formula & case & method & remark & free energy of activation ΔG_act (25 °C, max. rise from reactants or any prior minimum) [kJ mol⁻¹] & log10 of the per-bond transition state theory rate in s⁻¹ at 25 °C in 1 M etchant \\
\hline
Si–Si bond cleavage in the SiGe cluster model SiF₃-Si(SiH₃)₂GeH₃ by F⁻ in aqueous solution & 3 further explicit waters, etchant at 1 mol/L, associative path & PBE0-D3(BJ)/SMD//B3LYP-D4 & this method missed its lab check; the vibrations don't confirm a saddle & 44.1 & 5.1 \\